{"formula": "gaseous GaCl3(PH3)⁺", "case": "doublet, in loosely held pieces, cation of: trichloro(phosphine)gallium", "xc": "ωB97X-D3(BJ)", "remark": "DFT may falsely share the charge between the ion's pieces", "d_min(Ga–Cl) [Å]": 2.065, "r(Ga-P) [Å]": 3.631}
{"formula": "CH₂N/Ir(111)", "xc": "rev-vdW-DF2", "smallest bond length between C of the adsorbate and Ir of the surface [Å]": 2.16, "smallest bond length between N of the adsorbate and Ir of the surface [Å]": 2.01, "intra-adsorbate C–H bond length [Å]": 1.09, "intra-adsorbate C–N bond length [Å]": 1.38}